Formula	Space group	Case	Functional	Remark	Result
NiSi8Ti4Zr3	Pm	neutral zirconium vacancy (site 2 of 3), 32-atom cell	r2SCAN meta-GGA	-	average outward relaxation of the first-neighbor shell around the defect -0.033 Å; maximum host-atom displacement 0.112 Å
AgMo7	P4/mmm	neutral molybdenum vacancy (site 1 of 3), 32-atom cell	r2SCAN meta-GGA	doubtful: a label or description may not fit the structure that was computed	average outward relaxation of the first-neighbor shell around the defect -0.036 Å
Fe3Pt3V2	Pmmm	neutral vanadium on the iron site (site 1 of 3), 32-atom cell	r2SCAN meta-GGA	doubtful	average outward relaxation of the first-neighbor shell around the defect 0.026 Å; maximum host-atom displacement 0.077 Å
Nb7P8Ta	Amm2	neutral tantalum on the niobium site (site 2 of 5), 32-atom cell	r2SCAN meta-GGA	-	average outward relaxation of the first-neighbor shell around the defect -0.003 Å; maximum host-atom displacement 0.007 Å
AlAs4Ga3	Pmm2	neutral aluminum on the arsenic site (next to 2 Al and 2 Ga), 32-atom cell	DFT (PBEsol)	-	average outward relaxation of the first-neighbor shell around the defect 0.052 Å; maximum host-atom displacement 0.115 Å
Ga2In2S5Se	C2	neutral sulfur vacancy (site 1 of 3), 30-atom cell	r2SCAN meta-GGA	-	average outward relaxation of the first-neighbor shell around the defect -0.209 Å; maximum host-atom displacement 0.900 Å
3R-LiS2Ti	R-3m	neutral lithium on the titanium site, 52-atom cell	r2SCAN meta-GGA	-	average outward relaxation of the first-neighbor shell around the defect 0.055 Å; maximum host-atom displacement 0.086 Å
Al3Ga4InSe8	P3m1	neutral indium on the gallium site (site 1 of 4), 64-atom cell	HSE06+D3	-	average outward relaxation of the first-neighbor shell around the defect 0.127 Å; maximum host-atom displacement 0.174 Å
MoSe8TaW2	P-6m2	neutral molybdenum on the tungsten site, 36-atom cell	r2SCAN+rVV10	-	average outward relaxation of the first-neighbor shell around the defect 0.001 Å; maximum host-atom displacement 0.005 Å
CN7Zr8	P4/mmm	neutral nitrogen vacancy (site 3 of 4), 32-atom cell	r2SCAN meta-GGA	-	average outward relaxation of the first-neighbor shell around the defect 0.036 Å; maximum host-atom displacement 0.039 Å
CaMg8Al4	C2/m	neutral Mg vacancy (12-fold site), 26-atom cell	r2SCAN meta-GGA	-	average outward relaxation of the first-neighbor shell around the defect -0.040 Å; maximum host-atom displacement 0.201 Å
PtPd6Ag	P4/mmm	neutral Pd vacancy (next to 2 Ag, 8 Pd and 2 Pt), 32-atom cell	r2SCAN meta-GGA	-	average outward relaxation of the first-neighbor shell around the defect -0.049 Å; maximum host-atom displacement 0.076 Å
Ge2HfSi6Ti3	C2	neutral silicon vacancy (next to 4 Ge, 1 Hf, 5 Si and 4 Ti), 36-atom cell	r2SCAN meta-GGA	-	average outward relaxation of the first-neighbor shell around the defect -0.022 Å; maximum host-atom displacement 0.133 Å
PtSeTe	C2/m	neutral platinum vacancy (next to 3 Se and 3 Te), 36-atom cell	r2SCAN+D3(BJ)	-	average outward relaxation of the first-neighbor shell around the defect 0.117 Å; maximum host-atom displacement 0.420 Å
AsBiSb2Sc4	P2/m	neutral arsenic on the bismuth site, 32-atom cell	r2SCAN meta-GGA	-	average outward relaxation of the first-neighbor shell around the defect -0.138 Å; maximum host-atom displacement 0.148 Å
AsB7P4Sb2	Cm	neutral antimony vacancy (site 1 of 2), 28-atom cell	r2SCAN meta-GGA	-	average outward relaxation of the first-neighbor shell around the defect 0.095 Å; maximum host-atom displacement 0.200 Å
Fe2AlGe	P4/mmm	neutral Al-on-Ge antisite, 32-atom cell	DFT (PBEsol)	-	average outward relaxation of the first-neighbor shell around the defect 0.038 Å; maximum host-atom displacement 0.060 Å
AsP3	R3	neutral P vacancy, 36-atom cell	r2SCAN meta-GGA	-	average outward relaxation of the first-neighbor shell around the defect -0.198 Å; maximum host-atom displacement 0.875 Å
STeZn2	Cm	neutral zinc vacancy (site 5 of 6), 36-atom cell	DFT (PBEsol)	-	average outward relaxation of the first-neighbor shell around the defect 0.091 Å; maximum host-atom displacement 0.205 Å
Al2As2InSb	P3m1	neutral antimony vacancy (next to 1 Al and 3 In), 48-atom cell	r2SCAN meta-GGA	-	average outward relaxation of the first-neighbor shell around the defect -0.336 Å; maximum host-atom displacement 0.646 Å
cotunnite-type MnF2	Pnma	neutral F vacancy (3-fold site), 24-atom cell	r2SCAN meta-GGA	not the ground state	average outward relaxation of the first-neighbor shell around the defect -0.085 Å; maximum host-atom displacement 0.201 Å
MoNbTaW	F-43m	neutral molybdenum vacancy, 32-atom cell	r2SCAN meta-GGA	-	average outward relaxation of the first-neighbor shell around the defect -0.053 Å; maximum host-atom displacement 0.055 Å
CuLaMgZn	F-43m	neutral zinc on the magnesium site, 32-atom cell	r2SCAN meta-GGA	-	average outward relaxation of the first-neighbor shell around the defect -0.024 Å; maximum host-atom displacement 0.038 Å
Cu2Nb	P6_3/mmc	neutral copper on the niobium site, 36-atom cell	r2SCAN meta-GGA	-	average outward relaxation of the first-neighbor shell around the defect -0.025 Å; maximum host-atom displacement 0.089 Å